Calculated properties

polar orthorhombic (Pca21) ZrO2 with Sc on 12.5% of the cation sites and compensating vacancies on 3.12% of the O sites, zero pressure, one Zr28Sc4O62 SQS by HSE (remark: not checked against measurements; the polar phase is strongly distorted) => Hill bulk modulus 195 GPa, Hill shear modulus 85 GPa
polar orthorhombic (Pca21) HfO2 with V on 6.25% of the cation sites and N on 3.12% of the anion sites, zero pressure, one Hf30V2O62N2 SQS by HSE (remark: not checked against measurements) => Hill bulk modulus 189 GPa, Hill shear modulus 105 GPa
polar orthorhombic (Pca21) HfO2 with Sr on 6.25% of the cation sites and compensating vacancies on 3.12% of the O sites, with the dopants filling adjacent cation planes in turn, normal to the polar phase's c axis, stress-free, Hf30Sr2O62 cell by LDA (remark: not checked against measurements) => Hill bulk modulus 212 GPa, Hill shear modulus 100 GPa
Sc-doped polar orthorhombic (Pca2_1) Hf0.5Zr0.5O2 with Sc on 6.25% of cation sites, compensating vacancies on 1.56% and uncompensated vacancies on 1.56% of the O sites, zero pressure, one Hf15Zr15Sc2O62 SQS by r²SCAN (remark: not checked against measurements) => Hill bulk modulus 206 GPa, Hill shear modulus 103 GPa
polar orthorhombic (Pca21) Hf0.5Zr0.5O2 with Ti on 6.25% of the cation sites, stress-free, one quasi-random Hf15Zr15Ti2O64 cell by r2SCAN+rVV10 (remark: not checked against measurements) => Hill bulk modulus 200 GPa, Hill shear modulus 111 GPa
Gd/Ta co-substituted Pca2₁ Hf0.5Zr0.5O2 (Gd on 3.12% of cation sites, Ta on 3.12% of cation sites), zero pressure, one Hf15Zr15GdTaO64 SQS by GGA-PBEsol (remark: not checked against measurements) => Hill bulk modulus 210 GPa, Hill shear modulus 106 GPa
t-phase HfO2 (space group P42/nmc) with 12.5 cation% Gd and 12.5 cation% Nb, zero pressure, one Hf24Gd4Nb4O64 SQS by r2SCAN+rVV10 (remark: not checked against measurements; the tetragonal cell is distorted, and is tetragonal only on average) => Hill bulk modulus 203 GPa, Hill shear modulus 61 GPa
monoclinic (P21/c) Hf0.5Zr0.5O2 with Al on 6.25% of the cation sites, Ce on 3.12% of the cation sites and compensating vacancies on 1.56% of the O sites, stress-free, one quasi-random Zr15Hf14Al2CeO63 cell by r2SCAN+rVV10 (remark: not checked against measurements) => Hill bulk modulus 184 GPa, Hill shear modulus 94 GPa
Ti-doped polar orthorhombic HfO2 (Pca2₁) with Ti on 12.5% of cation sites, zero pressure, one Hf28Ti4O64 SQS by LDA (remark: not checked against measurements) => Hill bulk modulus 225 GPa, Hill shear modulus 116 GPa
polar orthorhombic (Pca21) ZrO2 with Nd on 6.25% of the cation sites and compensating vacancies on 1.56% of the O sites, stress-free, one quasi-random Zr30Nd2O63 cell by LDA (remark: not checked against measurements) => Hill bulk modulus 212 GPa, Hill shear modulus 99 GPa
Hf0.5Zr0.5O2:Mg (3.12 cat%) in the monoclinic P21/c phase with compensating V_O on 1.56% of sites, zero pressure, one Zr16Hf15MgO63 SQS by r2SCAN+rVV10 (remark: not checked against measurements) => Hill bulk modulus 185 GPa, Hill shear modulus 95 GPa
polar orthorhombic (Pca21) HfO2 with Te on 12.5% of the cation sites, stress-free, one quasi-random Hf28Te4O64 cell by r²SCAN (remark: not checked against measurements) => Hill bulk modulus 203 GPa, Hill shear modulus 105 GPa
polar orthorhombic (Pca21) ZrO2 with La on 3.12% of the cation sites and Ta on 3.12% of the cation sites, stress-free, one quasi-random Zr30LaTaO64 cell by r2SCAN+rVV10 (remark: not checked against measurements) => Hill bulk modulus 204 GPa, Hill shear modulus 105 GPa
HfO2 in its polar orthorhombic Pca2₁ form with Ce replacing 12.5% of the cations, the dopants placed on neighbouring sites, Hf28Ce4O64 supercell, cell shape and volume relaxed to zero stress by r²SCAN (remark: not checked against measurements) => Hill bulk modulus 212 GPa, Hill shear modulus 106 GPa
polar orthorhombic (Pca21) HfO2 with Ga on 18.8% of the cation sites and compensating vacancies on 4.69% of the O sites, zero pressure, one Hf26Ga6O61 SQS by HSE (remark: not checked against measurements) => Hill bulk modulus 162 GPa, Hill shear modulus 82 GPa
polar orthorhombic (Pca21) HfO2 with Y on 6.25% of the cation sites, Si on 3.12% of the cation sites and compensating vacancies on 1.56% of the O sites, stress-free, one quasi-random Hf29Y2SiO63 cell by r2SCAN+rVV10 (remark: not checked against measurements) => Hill bulk modulus 211 GPa, Hill shear modulus 101 GPa
ZrO2:Mg (3.12 cat%) in the monoclinic P21/c phase with compensating V_O on 1.56% of sites, zero pressure, one Zr31MgO63 SQS by r2SCAN+rVV10 (remark: not checked against measurements) => Hill bulk modulus 185 GPa, Hill shear modulus 90 GPa
Ce-doped polar orthorhombic Hf0.5Zr0.5O2 (Pca2₁) with Ce on 3.12% of cation sites, zero pressure, one Zr16Hf15CeO64 SQS by HSE (remark: not checked against measurements) => Hill bulk modulus 214 GPa, Hill shear modulus 111 GPa
polar orthorhombic (Pca21) Hf0.5Zr0.5O2 with V on 6.25% of the cation sites and N on 3.12% of the anion sites, zero pressure, one Hf15Zr15V2O62N2 SQS by LDA (remark: not checked against measurements) => Hill bulk modulus 136 GPa, Hill shear modulus 93 GPa
polar orthorhombic (Pca21) ZrO2 with Lu on 6.25% of the cation sites and compensating vacancies on 1.56% of the O sites, zero pressure, one Zr30Lu2O63 SQS by LDA (remark: not checked against measurements) => Hill bulk modulus 222 GPa, Hill shear modulus 102 GPa
Sc/Mo co-substituted ZrO2 (monoclinic, P21/c) with cation fractions of 6.25% and 3.12%, respectively, zero pressure, one Zr29Sc2MoO64 SQS by r2SCAN+rVV10 (remark: not checked against measurements) => Hill bulk modulus 162 GPa, Hill shear modulus 90 GPa
polar orthorhombic (Pca21) HfO2 with Sm on 18.8% of the cation sites and compensating vacancies on 4.69% of the O sites, zero pressure, one Hf26Sm6O61 SQS by r²SCAN (remark: not checked against measurements; the polar phase is strongly distorted) => Hill bulk modulus 201 GPa, Hill shear modulus 88 GPa
polar orthorhombic (Pca21) ZrO2 with La on 3.12% of the cation sites and F on 1.56% of the anion sites, zero pressure, one Zr31LaO63F SQS by LDA (remark: not checked against measurements) => Hill bulk modulus 219 GPa, Hill shear modulus 105 GPa
12.5% Ce-substituted polar orthorhombic ZrO2 (Pca21) with layer-by-layer dopant filling of adjacent cation planes normal to b, Zr28Ce4O64 supercell, cell shape and volume relaxed to zero stress by LDA (remark: not checked against measurements) => Hill bulk modulus 227 GPa, Hill shear modulus 99 GPa
polar orthorhombic (Pca21) ZrO2 with B on 6.25% of the cation sites and compensating vacancies on 1.56% of the O sites, stress-free, one quasi-random Zr30B2O63 cell by r²SCAN (remark: not checked against measurements) => Hill bulk modulus 192 GPa, Hill shear modulus 90 GPa
Hf0.5Zr0.5O2:Yb (18.8 cat%) in the monoclinic P21/c phase with compensating V_O on 4.69% of sites, zero pressure, one Hf13Zr13Yb6O61 SQS by r2SCAN+rVV10 (remark: not checked against measurements; the monoclinic phase is strongly distorted) => Hill bulk modulus 185 GPa, Hill shear modulus 82 GPa
monoclinic (P21/c) ZrO2 with La on 6.25% and Al on 6.25% of cation sites and compensating vacancies on 3.12% of O sites, zero pressure, one Zr28La2Al2O62 SQS by r2SCAN+rVV10 (remark: not checked against measurements) => Hill bulk modulus 151 GPa, Hill shear modulus 84 GPa
polar orthorhombic (Pca21) HfO2 with Nd on 18.8% of the cation sites and compensating vacancies on 4.69% of the O sites, zero pressure, one Hf26Nd6O61 SQS by HSE (remark: not checked against measurements; the polar phase is strongly distorted) => Hill bulk modulus 198 GPa, Hill shear modulus 91 GPa
polar orthorhombic (Pca21) HfO2 with La on 3.12% of the cation sites, Gd on 3.12% of the cation sites and compensating vacancies on 1.56% of the O sites, stress-free, one quasi-random Hf30LaGdO63 cell by r2SCAN+rVV10 (remark: not checked against measurements) => Hill bulk modulus 212 GPa, Hill shear modulus 111 GPa
polar orthorhombic (Pca21) ZrO2 with Cd on 9.38% of the cation sites and compensating vacancies on 4.69% of the O sites, zero pressure, one Zr29Cd3O61 SQS by HSE (remark: not checked against measurements; the polar phase is strongly distorted) => Hill bulk modulus 182 GPa, Hill shear modulus 77 GPa
Ga/Nb co-substituted Pca2₁ ZrO2 (Ga on 6.25% of cation sites, Nb on 6.25% of cation sites), zero pressure, one Zr28Ga2Nb2O64 SQS by LDA (remark: not checked against measurements) => Hill bulk modulus 210 GPa, Hill shear modulus 102 GPa
In/Ta co-substituted Pca2₁ Hf0.5Zr0.5O2 (In on 12.5% of cation sites, Ta on 12.5% of cation sites), zero pressure, one Hf12Zr12In4Ta4O64 SQS by r2SCAN+rVV10 (remark: not checked against measurements) => Hill bulk modulus 201 GPa, Hill shear modulus 107 GPa